Computed values

diamond cubic elemental silicon, interstitial tantalum, net charge +1, S = 1 spin state, roughly trigonal (C_3v) by DD-PBE0 on HSE06 geometries (remark: the ground state is unsure; sensitive to the k-mesh) -> combined contribution of all silicon atoms to the net spin magnetisation 1.40 electrons, combined contribution of all tantalum atoms to the net spin magnetisation 0.60 electrons